Simulation summary

Formula & Method & Remark & Result \\
\hline
P6/mmm YSi2(10-11) on P-3m1 CaMg2N2(0001) & r²SCAN+rVV10 with HSE06 band edges & this method failed a lab check: a barrier's change between two metals on one substrate & electron barrier 2.27 eV; hole barrier 1.03 eV \\
CuAu (101) on top of Nb$_{2}$O$_{5}$ (100) & r²SCAN+rVV10 with HSE06 band edges & - & electron barrier 0.36 eV \\
fluorite-type NiSi$_{2}$ (111) on CaFe2O4-type SrIn$_{2}$O$_{4}$ (100) & r²SCAN+rVV10 with HSE06 band edges & this method failed a lab check: a barrier's change between two metals on one substrate & electron barrier 0.04 eV; hole barrier 3.44 eV \\
InP (100) with a NiAl overlayer & r²SCAN with HSE06 band edges & this method failed a lab check: a barrier's change between two contacts on one III–V crystal; this method failed a lab check: a barrier's change between two nitrides or other such compounds on Si or Ge & electron barrier 0.37 eV; hole barrier 0.97 eV \\